DFT results

LAK ΔSCF on r2SCAN geometries run on amorphous InGaZnO_x (In/Ga/Zn molar ratio 1/3/2), O atom (neighbours Ga at 1.81 Å (which has 4 O), Zn at 1.98 Å (4 O), Ga at 2.04 Å (5 O); 2.53 Å from the defect) at interstitial H (charge -1; as H on metal; nearest metals Zn at 1.7 Å, Zn at 1.7 Å, Zn at 2.4 Å, Zn at 3.1 Å and In at 3.1 Å) (remark: not checked against measurements; a learned potential made the glass; usually not the lowest form at this charge; without the cell's charged background, about 0.2 eV higher per unit of positive charge) finished: O 1s XPS binding energy shift vs. the mean over O atoms in the defect-free film = -0.05 eV
HSE06 ΔSCF on r2SCAN geometries run on underdense amorphous InGaZnO₄ of density 4.75 g/cm³, O atom (neighbours Ga at 1.88 Å (which has 4 O), Ga at 1.95 Å (4 O), Ga at 2.02 Å (4 O); 1.68 Å from the defect) at an O vacancy (charge +2; the missing O was bonded to 1 In and 2 Ga; nearest metals Ga at 1.9 Å, Ga at 2.0 Å, In at 2.4 Å, Ga at 3.3 Å and Ga at 3.5 Å) (remark: not checked against measurements; a learned potential made the glass; without the cell's charged background, about 0.2 eV higher per unit of positive charge) finished: O 1s XPS binding energy shift vs. the mean over O atoms in the defect-free film = 1.15 eV
r2SCAN ΔSCF on r2SCAN+rVV10 geometries run on dehydrated amorphous SiO₂ with strained, exposed Si sites and 1.4 free OH/nm², O atom (bonded to H and C; accepting an H bond from O, donating an H bond to O) of intact adsorbed acetylacetone (enol), 0.69 nm⁻² coverage (remark: not checked against measurements; one small patch, and a learned potential made the glass; the surface is metastable, as it has a lower form; at best metastable, as a reacted form is lower) finished: core-level O 1s binding-energy shift (relative to O bonded to H and C in gaseous Hacac) = 0.91 eV, initial-state part of the O 1s shift (relative to O bonded to H and C in gaseous Hacac) = 1.95 eV, final-state (screening) part of the O 1s shift (relative to O bonded to H and C in gaseous Hacac) = -1.04 eV
HSE06 ΔSCF on r2SCAN geometries run on monoclinic hafnium dioxide, Al_Hf-Al_Hf associate, charge 0, atom: O with 1 O at 1.48 Å, 1 Al at 1.86 Å and 1 Hf at 2.36 Å, 1.9 Å from the defect (remark: such values missed their lab check) finished: O 1s core-level shift relative to the same site in the perfect crystal = 2.03 eV, ΔEB(O 1s) relative to the perfect-crystal O site average = 2.29 eV
PBEsol ΔSCF on r2SCAN geometries run on amorphous HfO₂ sandwiched between TiN(001) electrodes with 5.2 additional O atoms/nm², O atom (bonded to 3 Hf at 1.98 to 2.31 Å; 4.9 Å from the defect's centre; 4.4 Å into the amorphous HfO2 from the electrode's outer plane) at an O vacancy (4.2 Å into the amorphous HfO2 from the electrode's outer plane) in a stack (remark: atoms' shifts narrowly missed their lab check; one small model of the interface; the stack has a lower, rebuilt form; includes a wider rearrangement of the stack) finished: XPS binding-energy shift of O 1s from the same atom's defect-free value = 0.66 eV, initial-state term of ΔEB(O 1s) relative to the same atom in the defect-free model = 0.63 eV, contribution of final-state screening to the oxygen 1s XPS shift compared with the same atom without the defect = 0.03 eV
r2SCAN ΔSCF run on amorphous InGaZnO_x (In/Ga/Zn molar ratio 3/2/1), O atom (neighbours Ga at 1.81 Å (which has 4 O), In at 2.15 Å (6 O), In at 2.16 Å (4 O); 2.86 Å from the defect) at an O vacancy holding one H (charge -1; as H on metal; the missing O was bonded to 2 In, 1 Ga and 1 Zn; nearest metals Ga at 2.1 Å, In at 2.1 Å, Zn at 2.4 Å, In at 2.5 Å and In at 3.6 Å) (remark: not checked against measurements; a learned potential made the glass; metals trap two of the electrons, and in HSE06 such forms are almost never as stable as charge +1; includes a lasting rearrangement of the glass; without the cell's charged background, about 0.2 eV higher per unit of positive charge) finished: O 1s XPS binding energy shift vs. the mean over O atoms in the defect-free film = -0.54 eV
r2SCAN ΔSCF run on amorphous In-Zn oxide (In:Zn = 1:5), O atom (neighbours Zn at 1.93 Å (which has 5 O), Zn at 1.94 Å (3 O), Zn at 2.03 Å (5 O), In at 2.17 Å (6 O); 3.0 Å from the defect) at an O vacancy holding one H (charge -1; as H on metal; the missing O was bonded to 4 Zn; nearest metals Zn at 1.8 Å, Zn at 1.9 Å, Zn at 2.4 Å, Zn at 2.6 Å and Zn at 3.2 Å) (remark: not checked against measurements; a learned potential made the glass; it may ionize in a larger cell; metals trap two of the electrons, and in HSE06 such forms are almost never as stable as charge +1; without the cell's charged background, about 0.2 eV higher per unit of positive charge) finished: O 1s XPS binding energy shift vs. the mean over O atoms in the defect-free film = -0.48 eV
PBEsol ΔSCF on r2SCAN geometries run on monoclinic zirconium oxide, Ru_Zr center, charge -2, atom: O with 3 Zr at 2.12 to 2.24 Å and 1 Ru at 2.34 Å, 2.3 Å from the defect (remark: such values missed their lab check) finished: O 1s core-level shift relative to the same site in the perfect crystal = -0.73 eV, ΔEB(O 1s) relative to the perfect-crystal O site average = -0.50 eV
LAK ΔSCF on r2SCAN geometries run on amorphous InGaZnO_x (In/Ga/Zn molar ratio 1/2/1), O atom (neighbours Ga at 1.88 Å (which has 4 O), Ga at 1.93 Å (4 O), In at 2.11 Å (6 O), In at 2.51 Å (6 O); 2.37 Å from the defect) at an O vacancy holding one H (charge -1; as H on metal; the missing O was bonded to 1 In and 2 Ga; nearest metals In at 1.6 Å, Ga at 1.7 Å, Ga at 2.0 Å, Zn at 3.4 Å and In at 3.8 Å) (remark: not checked against measurements; a learned potential made the glass; metals trap two of the electrons, and in HSE06 such forms are almost never as stable as charge +1; without the cell's charged background, about 0.2 eV higher per unit of positive charge) finished: O 1s XPS binding energy shift vs. the mean over O atoms in the defect-free film = -0.47 eV
r2SCAN ΔSCF run on amorphous InGaZnO_x (In/Ga/Zn molar ratio 2/1/2), O atom (neighbours Zn at 1.97 Å (which has 3 O), Zn at 2.00 Å (4 O), Zn at 2.00 Å (5 O), In at 2.29 Å (5 O); 2.99 Å from the defect) at an O vacancy holding one H (charge +1; as H on metal; the missing O was bonded to 1 In, 1 Ga and 1 Zn; nearest metals Ga at 1.8 Å, Zn at 1.9 Å, In at 2.2 Å, In at 3.5 Å and Ga at 3.5 Å) (remark: not checked against measurements; a learned potential made the glass; without the cell's charged background, about 0.2 eV higher per unit of positive charge) finished: O 1s XPS binding energy shift vs. the mean over O atoms in the defect-free film = -0.07 eV
HSE06 ΔSCF run on HfO₂ on Si(001) with an interfacial SiO₂ layer, O atom (bonded to 2 Si at 1.59 to 1.67 Å with an angle of 139°; 3.5 Å from the defect's centre; 0.8 Å into the amorphous SiO2 from the Si/SiO2 interface at the channel's lower face) at a Si dangling bond (backed by three Si) (charge -1; 0.4 Å into the Si from the Si/SiO2 interface at the channel's lower face) in a stack (remark: atoms' shifts narrowly missed their lab check; one small model of the interface) finished: XPS binding-energy shift of O 1s from the same atom's defect-free value = -0.50 eV
PBEsol ΔSCF on HSE06 geometries run on SiO₂/Si(111) stack, O atom (bonded to 2 Si at 1.59 to 1.60 Å with an angle of 141°; 5.9 Å into the amorphous SiO2 from the interface) in a stack (remark: atoms' shifts narrowly missed their lab check; one small model of the interface) finished: ΔBE(O 1s) vs. the amorphous SiO₂ interior mean = -0.14 eV, initial-state contribution to the O 1s core-level shift relative to the mean line inside the amorphous SiO₂ = -0.18 eV, final-state contribution to the O 1s core-level shift relative to the mean line inside the amorphous SiO₂ = 0.04 eV
r2SCAN ΔSCF run on amorphous In-Ga-Zn oxide (In:Ga:Zn = 1:1:2), O atom (neighbours Ga at 1.87 Å (which has 4 O), Zn at 2.01 Å (4 O), Ga at 2.15 Å (5 O), In at 2.22 Å (5 O)), defect-free, quenched sample 3 (remark: not checked against measurements; a learned potential made the glass) finished: O 1s XPS binding energy shift vs. the mean over O atoms in the defect-free film = 0.39 eV
HSE06 ΔSCF on r2SCAN geometries run on amorphous In-Ga-Zn oxide (In:Ga:Zn = 2:1:1), O atom (neighbours Ga at 1.89 Å (which has 3 O), Zn at 1.98 Å (4 O), In at 2.09 Å (5 O); 2.6 Å from the defect) at an O vacancy (charge 0; the missing O was bonded to 2 In and 1 Ga; nearest metals Ga at 1.6 Å, In at 1.7 Å, In at 2.2 Å, Zn at 3.8 Å and In at 3.9 Å) (remark: not checked against measurements; a learned potential made the glass) finished: O 1s XPS binding energy shift vs. the mean over O atoms in the defect-free film = 0.04 eV
HSE06 ΔSCF run on overlayer of Al₂O₃ on (001)-oriented In₀.₅Ga₀.₅As terminated by cations, O atom (bonded to 2 Al at 1.75 to 1.91 Å and 1 Ga at 2.00 Å; 4.4 Å from the defect's centre; 2.5 Å into the amorphous Al2O3 from the interface) at an As vacancy (charge +1; 1.9 Å into the In0.5Ga0.5As from the interface) in a stack (remark: atoms' shifts narrowly missed their lab check; one small model of the interface; the alloy is an ordered stand-in) finished: XPS binding-energy shift of O 1s from the same atom's defect-free value = 0.81 eV
r2SCAN ΔSCF on HSE06 geometries run on Al₂O₃ on Si(001) with an interfacial SiO₂ layer, O atom (bonded to 3 Al at 1.79 to 1.91 Å; 1.1 Å into the amorphous Al2O3 from the SiO2/Al2O3 interface nearest the channel's lower face) in a stack (remark: atoms' shifts narrowly missed their lab check; one small model of the interface; includes this model's interface dipole) finished: shift in oxygen 1s binding energy from the average for atoms inside the amorphous SiO₂ layer atop the channel = -1.20 eV
LAK ΔSCF on r2SCAN geometries run on amorphous InGaZnO_x (In/Ga/Zn molar ratio 5/1/6), O atom (neighbours Zn at 1.95 Å (which has 4 O), Zn at 1.97 Å (4 O), Zn at 1.99 Å (4 O), Ga at 2.10 Å (4 O); 2.45 Å from the defect) at interstitial H (charge -1; as H on metal; nearest metals Ga at 1.6 Å, Ga at 2.4 Å, Zn at 2.4 Å, Zn at 2.9 Å and In at 3.2 Å) (remark: not checked against measurements; a learned potential made the glass; usually not the lowest form at this charge; without the cell's charged background, about 0.2 eV higher per unit of positive charge) finished: O 1s XPS binding energy shift vs. the mean over O atoms in the defect-free film = 0.07 eV
PBEsol ΔSCF on r2SCAN geometries run on zinc monoxide (ZnO), Cu_Zn-In_Zn associate, charge 0, atom: O with 3 Zn at 1.99 to 2.03 Å and 1 In at 2.07 Å, 2.1 Å from the defect (remark: such values missed their lab check) finished: O 1s core-level shift relative to the perfect crystal = 0.25 eV
PBEsol ΔSCF on r2SCAN geometries run on amorphous SiO₂ sandwiched between TiN(001) electrodes with 1.7 additional O atoms/nm², O atom (bonded to 2 Si at 1.64 to 1.68 Å and 1 Ti at 2.49 Å; 2.4 Å into the amorphous SiO2 from the electrode's outer plane) in a stack (remark: atoms' shifts narrowly missed their lab check; one small model of the interface; the shift's zero is unsure by a few tenths of an eV) finished: EB − ⟨EB⟩ for O 1s (average taken in amorphous SiO₂, 3–5.5 Å from the metal) = 0.66 eV, O 1s binding energy shift due to initial-state effects, relative to the mean over O atoms in the amorphous SiO₂ lying 3 to 5.5 Å from the metal = 0.91 eV, screening contribution to the O 1s binding energy shift relative to the average at 3–5.5 Å from the metal in amorphous SiO₂ = -0.25 eV
HSE06 ΔSCF on r2SCAN geometries run on amorphous InGaZnO_x (In/Ga/Zn molar ratio 5/1/3), O atom (of a hydroxyl; neighbours In at 2.18 Å (which has 6 O), In at 2.19 Å (6 O), In at 2.27 Å (5 O); H at 0.984 Å; 0.98 Å from the defect) at interstitial H (charge +1; as a hydroxyl; nearest metals In at 2.3 Å, In at 2.5 Å, In at 2.6 Å, Ga at 2.6 Å and In at 3.2 Å) (remark: a learned potential made the glass; without the cell's charged background, about 0.2 eV higher per unit of positive charge) finished: O 1s XPS binding energy shift vs. the mean over O atoms in the defect-free film = 2.08 eV
PBEsol ΔSCF on r2SCAN+rVV10 geometries run on bare α-Al2O3(0001), O atom (in C3H5O2; bonded to C; accepting an H bond from O) of reacted EtCOOH (split into C3H5O2 (on Al) and H (on O)), coverage 0.73 per nm² (remark: not checked against measurements; other products may be lower) finished: core-level O 1s binding-energy shift (relative to O bonded to C in gaseous EtCOOH) = -1.04 eV
HSE06 ΔSCF on r2SCAN geometries run on beta-Ga2O3 in C2/m, interstitial Li, charge +1, atom: O with 1 Li at 1.75 Å and 3 Ga at 1.89 to 1.99 Å, 1.8 Å from the defect (remark: such values missed their lab check) finished: O 1s core-level shift relative to the same site in the perfect crystal = 0.67 eV, ΔEB(O 1s) relative to the perfect-crystal O site average = 0.44 eV
LAK ΔSCF on r2SCAN geometries run on amorphous In-Zn oxide (In:Zn = 1:3), O atom (neighbours Zn at 1.96 Å (which has 4 O), In at 2.18 Å (6 O), In at 2.26 Å (6 O), In at 2.38 Å (6 O); 3.27 Å from the defect) at an O vacancy (charge 0; the missing O was bonded to 1 In and 3 Zn; nearest metals Zn at 1.8 Å, Zn at 1.8 Å, Zn at 1.8 Å, In at 2.2 Å and Zn at 3.1 Å) (remark: not checked against measurements; a learned potential made the glass; includes a lasting rearrangement of the glass) finished: O 1s XPS binding energy shift vs. the mean over O atoms in the defect-free film = -0.53 eV
HSE06 ΔSCF run on Hf₀.₅Zr₀.₅O₂ on Si(001) with an interfacial SiO₂ layer, O atom (bonded to 2 Si at 1.60 to 1.64 Å with an angle of 140°; 3.5 Å from the defect's centre; 0.8 Å into the amorphous SiO2 from the Si/SiO2 interface at the channel's lower face) at a Si dangling bond (backed by three Si) (charge 0; spin moment 1 μB; 0.7 Å into the Si from the Si/SiO2 interface at the channel's lower face) in a stack (remark: atoms' shifts narrowly missed their lab check; one small model of the interface; the mean of any spin-split line) finished: XPS binding-energy shift of O 1s from the same atom's defect-free value = -0.04 eV